DFT results

When a Cl_{O} center in Al2MoO6 in #136 (Wyckoff position 8j (0.3, 0.3, 0.33), chemical potential limit giving the lowest defect formation energy) is calculated with r2SCAN with HSE06 band edges (remark: further charges may be stable), the defect formation energy E^f for a mid-gap Fermi level is 1.67 eV.
When an Al_{Zn} center in MgZn3Se4 in #121 (2b site (0, 0, 0.5), under growth conditions most favorable to the defect) is calculated with r2SCAN with HSE06 band edges, the defect formation energy E^f for a mid-gap Fermi level is -0.41 eV.